First-principles data

CdGeI4 (C2/m, No. 12), at 2 GPa | HSE06 hybrid DFT | computed energy band gap 2.51 eV
cubic NbKO3, at 4 GPa | DFT (PBEsol) | computed direct gap E_g,dir 2.209 eV
ReMoTaSe6 (Cm, No. 8), +0.75% shear strain between [001] and [010] | vdW-DF-C09 | computed energy band gap 0.51 eV
C5H5FBrN (P21/m), at 3 GPa | HSE06+D3 | length of lattice vector a 6.321 angstrom | length of lattice vector b 5.637 angstrom | c 7.781 angstrom | mass density 2.186 g/cm³ | mean nearest-neighbour distance 1.187 angstrom | minimum distance from N to its nearest neighbors 1.059 angstrom
Sn2WSe6 (P-6m2, No. 187), on the lattice of WMo2Se6 | HSEsol | computed energy band gap 0.00 eV
ZnCu2Si2 (C2/m, No. 12), +2% biaxial strain in the (001) plane | r2SCAN-L | electronic density of states near the Fermi level (within about 0.2 eV) 0.323 states/eV per atom
Mo5W4Al (P4/mmm, No. 123) | MS-PBEl | power reflection coefficient at 589 nm 63.41 % | n(589 nm) 3.582 | imaginary refractive index (589 nm) 4.263 | n(193 nm) 1.183 | imaginary refractive index (193 nm) 3.196
HfTi2Te6 (P-31m), +1.2% biaxial strain in the (0001) plane | HSE06+D3(BJ) | computed energy band gap 0.00 eV
GaAu6Ag2Sb (C2, No. 5) | r2SCAN meta-GGA | electronic density of states near the Fermi level (within about 0.2 eV) 0.258 states/eV per atom
tetragonal SnSrO3 (I4/mcm, No. 140), at 1.5 GPa | HSE06+BSE | power reflection coefficient at 589 nm 11.54 % | n(589 nm) 2.029
Al4RuCo2 (R3m, No. 160) | r2SCAN meta-GGA | mass density 5.720 g/cm³ | mean nearest-neighbour distance 2.506 angstrom | length of lattice vector a 2.754 angstrom | c 43.35 angstrom | average distance from the Co site to its 12 nearest neighbors 2.625 angstrom
Ga2Ni2ScSr (P-3m1, No. 164), on the lattice of SrScPt2Ga2 | DFT (PBEsol) | VRH Poisson's ratio 0.255 | longitudinal sound velocity v_l (polycrystalline) 4.071 km s⁻¹ | v_t (polycrystal) 2.334 km s⁻¹ | Debye characteristic temperature from elastic data 283.6 K